{"compound": "Cd3ZnSe4", "space_group": "P-43m", "system": "(100) surface, ending in half a plane of Cd over 2 Se, from the bulk band edges", "method": "HSE06", "electron affinity [eV]": 4.21}
{"compound": "ZnAg2SiO4", "space_group": "Pc, #7", "system": "(10-1) surface plane, top layer O, then Ag2ZnSi, from the bulk band edges", "method": "HSE06", "electron affinity [eV]": 4.95}